{"formula": "TaNiCuAl", "sg": "F-43m", "xc": "SCAN", "formation energy [eV atom⁻¹]": -0.34}
{"formula": "RbKAuAs", "sg": "Amm2", "xc": "DFT (PBEsol)", "formation energy [eV atom⁻¹]": -0.46}
{"formula": "LiIrS2", "sg": "P-3m1", "xc": "SevenNet-l3i5 (machine-learned potential)", "formation energy [eV atom⁻¹]": -0.70}
{"formula": "Sn5S2Se2Te", "sg": "R3m", "xc": "r2SCAN meta-GGA", "formation energy [eV atom⁻¹]": -0.37}
{"formula": "Ti5Pt3", "sg": "Cmmm", "xc": "DFT (PBEsol)", "formation energy [eV atom⁻¹]": -0.72}
{"formula": "Sr2AuCu", "sg": "Amm2", "xc": "PET-MAD-S 1.6 (machine-learned potential)", "formation energy [eV atom⁻¹]": -0.44}
{"formula": "ZnSc2Au", "sg": "Fm-3m", "xc": "DFT (PBEsol)", "formation energy [eV atom⁻¹]": -0.61}
{"formula": "GdSnS", "sg": "P4/nmm", "xc": "MS-PBEl", "remark": "doubtful: it includes the strain energy of another functional's geometry", "formation energy [eV atom⁻¹]": -1.07}
{"formula": "LuScCu2O2Te2", "sg": "P4mm", "xc": "rSCAN", "remark": "doubtful: it includes the strain energy of another functional's geometry", "formation energy [eV atom⁻¹]": -1.89}
{"formula": "TiZrSe4", "sg": "P-3m1", "xc": "r2SCAN meta-GGA", "remark": "doubtful: it includes the strain energy of another functional's geometry", "formation energy [eV atom⁻¹]": -1.42}
{"formula": "Ba2Mg2Te3Se", "sg": "Pm", "xc": "r2SCAN meta-GGA", "formation energy [eV atom⁻¹]": -1.52}
{"formula": "Na4Ca4As3P", "sg": "P-43m", "xc": "r2SCAN meta-GGA", "formation energy [eV atom⁻¹]": -1.04}
{"formula": "BaSrPt2O6", "sg": "Amm2", "xc": "r2SCAN meta-GGA", "formation energy [eV atom⁻¹]": -1.66}
{"formula": "FePt2Pd", "sg": "P4/mmm", "xc": "DFT-LDA", "remark": "not the ground state", "formation energy [eV atom⁻¹]": -0.14}
{"formula": "AlVCl6", "sg": "R-3", "xc": "HSE06 hybrid DFT", "formation energy [eV atom⁻¹]": -1.54}
{"formula": "Sc4PdNi2Cu", "sg": "R-3m", "xc": "MACE-MPA-0 (machine-learned potential)", "formation energy [eV atom⁻¹]": -0.54}
{"formula": "Li2Al2SeS3", "sg": "C2", "xc": "DFT (PBEsol)", "formation energy [eV atom⁻¹]": -1.23}
{"formula": "MgZn3Zr4Bi4", "sg": "I4mm", "xc": "optB86b-vdW", "remark": "doubtful: it includes the strain energy of another functional's geometry", "formation energy [eV atom⁻¹]": -0.32}
{"formula": "PbHg3ZnS5", "sg": "R3m", "xc": "r2SCAN meta-GGA", "formation energy [eV atom⁻¹]": -0.38}
{"formula": "perovskite BiInO3", "sg": "Pna2_1", "xc": "vdW-DF-cx", "remark": "doubtful: it includes the strain energy of another functional's geometry", "formation energy [eV atom⁻¹]": -1.49}
{"formula": "In3Al2N3P2", "sg": "Cm", "xc": "PET-OMAD-S (machine-learned potential)", "formation energy [eV atom⁻¹]": -0.35}
{"formula": "MgSnSe2", "sg": "R-3m", "xc": "DFT-LDA", "formation energy [eV atom⁻¹]": -0.87}
{"formula": "TiVWN3", "sg": "P-6", "xc": "r2SCAN meta-GGA", "formation energy [eV atom⁻¹]": -1.23}
{"formula": "NbSn2S2Se4", "sg": "P3m1", "xc": "r2SCAN+rVV10", "formation energy [eV atom⁻¹]": -0.64}